We ran LAK on r2SCAN geometries on an O atom (bonded to 3 In and 1 Ga; 2.88 Å from the defect) at interstitial H (charge -1; as a hydroxyl; nearest metals Ga at 2.5 Å, In at 2.6 Å, In at 2.9 Å, Ga at 2.9 Å and In at 3.0 Å) in amorphous InGaZnO4 of low density (5.24 g/cm³) (remark: such values missed their lab check; a learned potential made the glass; metals trap two of the electrons, and in HSE06 such forms are almost never as stable as charge +1; includes a lasting rearrangement of the glass; the sign means little, as η is near 1) and found that its quadrupole coupling C_Q of ¹⁷O is -2.19 MHz.